crystal  symmetry  system  theory  result
EuOH  R-3m  -1.5% biaxial strain in the (0001) plane  DFT (r2SCAN)  lowest ω_opt(Γ) (< 0 if imaginary) 101.8 cm⁻¹
TiNb2C2  R-3m  -  DFT (r2SCAN)  formation energy from the elements -0.8 eV atom⁻¹